DFT results

Crystal; Space group; Case; Method; Remark; Result; experiment
(110)-oriented Si surface; -; H-terminated 15.4 Å slab; HSE06@PBE; -; calculated energy band gap 1.48 eV; bulk Si (adamantine, Fd-3m): band gap 1.12 eV (300 K)
ordered Ba0.5Sr0.5ZrO3; I-42m; -; MACE-MPA-0+D3(BJ) (machine-learned potential); -; V/N 14.6 Å³ per atom; -
β-Y2Si2O7; C2/m; In-on-Si substitution, substituted fraction x = 1/6; PBEsol; -; "net magnetic moment of the simulation cell (spin only) 0.999 μB; maximum local spin moment 0.313 μB"; -
Mg3GaAlO6; R3m; N-on-O substitution (site 4 of 6), substituted fraction x = 1/24; PBE; -; "a 3.215 angstrom; unit cell dimension c 41.35 angstrom; ⟨dNN⟩ (dopant site, 3-fold coordination) 1.858 angstrom; ΔV/V (per-atom volumes) 0.425 %"; -
(100)-oriented ordered Ge0.5Si0.5O2 surface; P-421m; 8.7 Å thick layer; r2SCAN; -; calculated energy band gap 3.42 eV; -
(010)-oriented NbVO5 surface; Cm; 9.2 Å thick layer; HSE06; -; calculated energy band gap 3.21 eV; -
(001)-oriented rock-salt BaO surface; -; 8.4 Å thick layer; RPBE; -; ionization potential (IP) 3.01 eV; BaO (Fm-3m): ionisation energy 5 eV (photoemission threshold)
Sr4Te3S; Pm-3m; -; PBEsol; -; "theoretical density 4.684 g/cc; mean distance to the closest neighbouring atom 3.237 angstrom; a 6.474 angstrom; average distance between Te and its 6 nearest neighbours 3.237 angstrom; average distance between S and its 6 nearest neighbours 3.237 angstrom"; -
(010)-oriented β-NaFeO2-type ZnGeN2 surface; -; 9.7 Å thick layer; revPBE; -; ionization potential (IP) 5.91 eV; -
Ga10AlInP10As2; P1; neutral As self-interstitial, 24 atoms per supercell; PBEsol; -; largest displacement of a host atom 1.050 angstrom; -
C11b CuZr2; -; -; LDA; -; "density of states within about 0.2 eV of the Fermi energy 0.650 states/eV per atom; Fermi velocity averaged over the Fermi surface 3.930 10⁵ m/s"; -
LaY2NbO7; Cmcm; -; SevenNet-0+D3(BJ) (machine-learned potential); -; formation energy per atom -3.40 eV/atom; -
ordered W0.5Mo0.5O3; Imma; -; PBEsol; -; formation energy per atom -2.10 eV/atom; -
YSc3B8; P6/mmm; C substituting for B (site 1 of 2), 1 in 16; LDA; -; density of states within about 0.4 eV of the Fermi energy 0.301 states/eV per atom; -
(110)-oriented AuCdSb surface; F-43m; 11.8 Å thick layer; PBE+D3(BJ); -; density of states within about 0.2 eV of the Fermi energy 0.352 states/eV per atom; -
(100)-oriented ordered PtGe0.5Si0.5 surface; Pmn21; 9.1 Å thick layer; rSCAN; doubtful: it includes the strain energy of another functional's geometry; surface formation energy 1.39 J/m2; -
(11-20)-oriented ZrTaN2 surface; P-6m2; 9.2 Å thick layer; PBE; -; density of states within about 0.2 eV of the Fermi energy 0.523 states/eV per atom; -
RuSbS; P21/c; (001) surface, 5.7 Å film; PBEsol; -; WF 4.67 eV; -
Sr2PdO3; Immm; neutral Sr self-interstitial, relative to the pure elements, supercell of 30 atoms; optB86b-vdW; doubtful: it includes the strain energy of another functional's geometry; E_f 2.07 eV; -
CoNiGeSi; Pmc21; (010) surface, 11.8 Å film; AM05; -; density of states within about 0.2 eV of the Fermi energy 0.389 states/eV per atom; -
(010)-oriented ordered PbS0.2Se0.4Te0.4 surface; R3m; 4.4 Å thick layer; PBEsol; -; ionization potential (IP) 4.79 eV; -
(11-20)-oriented ordered Hg0.5Zn0.5Te surface; R3m; 8.9 Å thick layer; LDA; -; surface formation energy 0.29 J/m2; -
ordered AlSe0.5S0.5; -; Sb-on-Se substitution in a sheet, substituted fraction x = 1/9; PBE+D3(BJ); doubtful: it includes the strain energy of another functional's geometry; ΔE_sub 2.88 eV; -
LiLaGa6; P4/mmm; -; PBEsol; -; "a 4.292 angstrom; unit cell dimension c 8.058 angstrom; theoretical density 6.311 g/cc; mean distance to the closest neighbouring atom 2.839 angstrom; average distance between Ga and its 12 nearest neighbours 2.978 angstrom"; -
(100)-oriented Sc2Ni2Sn surface; P4/mbm; 3.5 Å thick layer; r2SCAN; -; WF 3.23 eV; -
(100)-oriented SrAuSi3 surface; I4mm; 8.8 Å thick layer; PBEsol; -; WF 3.77 eV; -
InAl5N6; R3; neutral Al vacancy defect (site 1 of 3), 24 atoms per supercell; r2SCAN; doubtful; maximum local spin moment 0.525 μB; -
Hf2ZrSe3Te3; Cm; -; optB88-vdW; -; calculated energy band gap 0.00 eV; -
Mg3AlSi8; R-3m; -; PBEsol; -; "theoretical density 2.419 g/cc; mean distance to the closest neighbouring atom 2.505 angstrom; a 7.387 angstrom; unit cell dimension c 14.14 angstrom; average distance between Mg and its 8 nearest neighbours 2.831 angstrom; average distance between Al and its 8 nearest neighbours 2.819 angstrom"; -
(0001)-oriented MgCuO3 surface; R-3; 4.6 Å thick layer; r2SCAN; doubtful; WF 4.51 eV; -
RhCuAl2; Pmm2; neutral Rh vacancy (site 3 of 3), 24-atom cell; SCAN; -; density of states within about 0.4 eV of the Fermi energy 0.281 states/eV per atom; -
Ge; P-3m1; Sn substituting for Ge, 1 in 36; optB86b-vdW; -; calculated HOMO-LUMO energy gap ΔEHL 0.000 eV; -